* Mg3YZn3 in P6_3/m, (0001)-oriented surface, 6.8 Å film: PBEsol work function 3.86 eV
* Ni3AgAl4 in P4/mmm, (110)-oriented surface, 10.2 Å film: r2SCAN work function 4.69 eV
* FeCo3Ni3 in P6_3/m, (0001)-oriented surface, 10.0 Å film: r2SCAN work function 4.97 eV
* TiNb2As in I-4, (100)-oriented surface, 10.2 Å film: HSE06 work function 3.76 eV